## C1 Ge1 Sn2 (Pmm2)
GGA-PBEsol results
DOS within ~0.2 eV of E_F: 0.419 states/eV per atom
average Fermi velocity: 6.428 10⁵ m/s

## Li8HfO6 (R-3), +3% biaxial strain in the (0001) plane
GGA-PBEsol results
E_strained − E_unstrained: 9.592 meV/atom
mean in-plane stress σ_∥ (positive = tensile): 5.609 GPa

## Al2 Se4 Zn1 (Aem2)
PET-OMAD-S (machine-learned potential) results
formation energy: -0.78 eV/atom

## RuIrCo (P3m1)
GGA-PBEsol results
DOS within ~0.4 eV of E_F: 1.202 states/eV per atom
largest on-site spin moment: 1.340 μB

## Nb2MoS5Se, sheet
GGA-PBE results
mean nearest-neighbor separation: 2.459 angstrom
out-of-plane distance between the outermost atoms: 3.328 angstrom
lattice parameter a: 3.312 angstrom
lattice parameter b: 17.23 angstrom
average nearest-neighbor distance at the 6-coordinate Nb site: 2.492 angstrom

## PbCl2 (Fm-3m)
GGA-PBE results
directionally averaged hole effective mass (harmonic mean): 1.513 m_e

## Ge1 Mg1 N2 (P21/c)
SevenNet-0 (machine-learned potential) results
formation energy: -0.56 eV/atom

## Al1 Ga1 O6 Sc2 (P-6m2), +1.5% (10-10) biaxial strain
GGA-PBEsol results
c-axis length: 11.79 angstrom
ρ_calc: 4.328 g/cm3
mean nearest-neighbor separation: 1.948 angstrom
shortest bond length from Al to its first coordination sphere: 1.873 angstrom
longest Al bond length in the first coordination shell: 1.886 angstrom
strain perpendicular to the (10-10) plane: -1.381 %

## L11 PtCu, [0001] axis strained by +2%, remaining dimensions unchanged
MEAM (force field) results
E_strained − E_unstrained: 3.498 meV/atom
uniaxial stress σ (positive in tension): 3.936 GPa

## PbSi7C8 (P3m1)
PET-OMat-S (machine-learned potential) results
G_VRH: 144.3 GPa
Hill-averaged Young's modulus: 342.5 GPa
elastic stiffness coefficient c11: 399.5 GPa
elastic stiffness coefficient c12: 83.35 GPa
elastic stiffness coefficient c13: 55.76 GPa
elastic stiffness coefficient c33: 450.9 GPa

## ordered Hf0.5Zr0.5N (P-6m2)
revPBE results
DOS within ~0.2 eV of E_F: 0.270 states/eV per atom

## Ca1 Cu1 O3 Pb1 (Imm2), at 2.5 GPa
GGA-PBE results
DOS within ~0.2 eV of E_F: 0.143 states/eV per atom

## Na2 Ni1 O2 (Immm), +2% uniaxial strain parallel to [100]
PET-MAD-S 1.6 (machine-learned potential) results
remark: without LO-TO splitting
maximum zone-center phonon frequency (no LO-TO splitting): 614 cm-1

## Ba2 Bi1 Nb1 O6 (P4/mmm)
SCAN results
DOS within ~0.2 eV of E_F: 0.108 states/eV per atom

## Mg3 S4 Se4 Zn5 (Pm), [010] axis strained by +1.5%, remaining dimensions unchanged
PBE+D3 results
directionally averaged hole effective mass (harmonic mean): 0.391 m_e

## C1 N3 Ti4 (C2/m)
LDA results
DOS within ~0.2 eV of E_F: 0.366 states/eV per atom

## In3 O6 Sc1 (R3), -1% uniaxial strain parallel to [11-20]
LDA results
mean atomic volume: 12.1 A^3/atom

## Mo2 Nb1 W2 (Cm), +1.2% (001) biaxial strain
GGA-PBE results
calculated band gap: 0.00 eV

## Bi2 Se1 Te2, nanosheet, biaxial in-plane strain ε = +2%
r2SCAN+D3(BJ) results
E_strained − E_unstrained: 6.161 meV/atom
avg. in-plane σ_2D (tension > 0): 1.542 N/m

## SnI2, sheet
LDA results
electron affinity: 4.34 eV

## Al2 B1 La1 O6 (R32)
vdW-DF-C09 results
calculated direct band gap: 2.977 eV

## Co1 Ge2 Ni3 Si2 (Pm), +2.25% (001) biaxial strain
PET-OMat-S (machine-learned potential) results
E_strained − E_unstrained: 8.683 meV/atom
mean in-plane stress σ_∥ (positive = tensile): 4.579 GPa

## Al2 Ga3 In1 N6 (P3m1)
GGA-PBEsol results
lattice parameter a: 3.210 angstrom
c-axis length: 15.74 angstrom
ρ_calc: 5.461 g/cm3
mean nearest-neighbor separation: 1.937 angstrom
shortest bond length from In to its first coordination sphere: 2.068 angstrom
longest In bond length in the first coordination shell: 2.173 angstrom

## O6 Pb2 Sn1 Ti1 (Fm-3m)
SevenNet-l3i5 (machine-learned potential) results
G_VRH: 66.69 GPa
Hill-averaged Young's modulus: 175.8 GPa
elastic stiffness coefficient c11: 259.6 GPa
elastic stiffness coefficient c12: 111.5 GPa
elastic stiffness coefficient c44: 62.22 GPa

## Ga2Al2N2AsP (P2), +0.5% biaxial strain in the (001) plane
r²SCAN results
mean atomic volume: 15.7 A^3/atom

## Cs2FBr (P4/mmm)
GGA-PBE results
mean atomic volume: 33.5 A^3/atom

## Bi1 I1 Te1, nanosheet
HSE03 results
remark: doubtful
ionization potential: 6.23 eV

## As2 Cd1 Ga2 (Cmmm)
r2SCAN+D3(BJ) results
DOS within ~0.2 eV of E_F: 0.360 states/eV per atom

## PtNiAl2 (P4/mmm), +2.25% shear strain between [010] and [001]
CHGNet 0.3.0 (machine-learned potential) results
remark: without LO-TO splitting
maximum zone-center phonon frequency (no LO-TO splitting): 331 cm-1

## O2 Sn1 (P42/nmc), fixed ZrO2 cell
vdW-DF-cx results
remark: without LO-TO splitting
maximum zone-center phonon frequency (no LO-TO splitting): 695 cm-1
experiment: unstrained O2 Sn1 (rutile, P42/mnm): highest zone-centre phonon = 782 cm⁻¹ (single crystal, B2g)

## S1 Se5 W3, nanosheet
rSCAN results
remark: doubtful
electron affinity: 3.50 eV

## Ti8C5 (R-3m)
GGA-PBEsol results
DOS within ~0.4 eV of E_F: 0.503 states/eV per atom